Computed values

| Formula | Case | Method | Remark | Thermochemical threshold energy at 0 K [eV] |
|---|---|---|---|---|
| electron-attachment-induced dissociation of gaseous SiF4(py) into SiF3(py) and a free F⁻ ion | py: pyridine | B2GP-PLYP-D3(BJ)//ωB97X-D3(BJ) | not checked against measurements | 2.41 |